DFT results

formula	symmetry	theory	result
barium zinc antimonide (Ba2ZnSb2)	Ibam	r2SCAN	lattice thermal conductivity along a at 300 K by the Boltzmann equation in r2SCAN 1.46 W/(m K); lattice thermal conductivity along b at 300 K by the Boltzmann equation in r2SCAN 1.20 W/(m K); lattice thermal conductivity along c at 300 K by the Boltzmann equation in r2SCAN 1.69 W/(m K); free path beyond which half of the heat is carried at 300 K by the Boltzmann equation in r2SCAN 22.1 nm; mean lattice thermal conductivity with one isotope of each element at 300 K by the Boltzmann equation in r2SCAN 1.45 W/(m K); share of the heat-carrying phonons' scattering that is by four-phonon collisions at 300 K by the Boltzmann equation in r2SCAN 6.3 %
Ga2SiS	I-42d	Boltzmann equation in the hybrid HSE06	share of the lattice thermal conductivity that is tunnelling between modes at 300 K by the Boltzmann equation in HSE06 1.45 %; ratio of the best direction's lattice thermal conductivity to the worst's at 300 K by the Boltzmann equation in HSE06 1.05; lattice thermal conductivity in its worst direction at 300 K by the Boltzmann equation in HSE06 11.86 W/(m K); mean width of the phonons, as a share of their frequency, at 300 K by the Boltzmann equation in HSE06 1.56 %; mean lattice thermal conductivity at 300 K by the Boltzmann equation in HSE06 12.05 W/(m K); mean lattice thermal conductivity in HSE06 at 300 K in grains of 20 nm 2.6 W/(m K)